When a neutral B interstitial (B_{i}) in Ta2AlC MAX phase [P6_3/mmc] (calculated in a cell of 32 atoms) is calculated with revTPSS, the electronic density of states near the Fermi level (within about 0.4 eV) is 0.355 states/eV per atom.
When NbCo8 [Immm] is calculated with DFT-r2SCAN, the magnetic moment per atom is 1.34 μB/atom.
When HfTiNi2Cu2In2 [P-4m2] is calculated with DFT (LDA), the electronic density of states near the Fermi level (within about 0.4 eV) is 0.489 states/eV per atom.
We ran DFT-r2SCAN on the (0001) surface of Cu3Si [P6_3/mmc] (6.1-Å-thick slab) and found that its mean nearest-neighbour distance is 2.536 Å, its film thickness t from the outermost nuclear positions is 4.211 Å and its shortest interatomic distance is 2.531 Å.
We ran MACE-MPA-0 (machine-learned potential) on C14 HfFe2 [P6_3/mmc] and found that its average volume per atom is 14.3 A^3/atom.
When the (0 1 0) surface of Nb3Mo2Ru [Cmmm] (6.7-Å-thick slab) is calculated with r²SCAN+SOC (remark: doubtful: it includes the strain energy of another functional's geometry), the γ_surf is 2.73 J/m2.
When the (0 1 0) surface of RhCoCuAl3 [Amm2] (10.4-Å-thick slab) is calculated with DFT (LDA), the work function φ is 4.83 eV.
When the (0 0 1) surface of ordered Si0.5Sn0.5 [Fmmm] (H-terminated 5.5 Å slab) is calculated with DFT-PBEsol, the electron affinity (EA) is 4.00 eV.
We ran AM05 on an Au dopant on an Al site (Au_{Al}) (site 1 of 2) in D022 TiAl3 (substitution level 1/27) (remark: doubtful: it includes the strain energy of another functional's geometry) and found that its substitution energy E_sub is 0.62 eV.
We ran DFT-r2SCAN on a neutral vacant Si site (Va_{Si}) (next to 2 Ge, 2 Mo and 2 V) in VMo3Ge5Si3 [Pm] (calculated in a cell of 24 atoms) and found that its electronic density of states near the Fermi level (within about 0.4 eV) is 0.460 states/eV per atom.
When the (0 0 1) surface of Ti3Zn2N [P4_132] (5.1-Å-thick slab) is calculated with DFT-HSE06, the work function φ is 3.67 eV.
We ran r²SCAN+rVV10 on cubic Laves phase ZrNi2 (remark: doubtful: it includes the strain energy of another functional's geometry) and found that its ΔH_f is -0.40 eV per atom.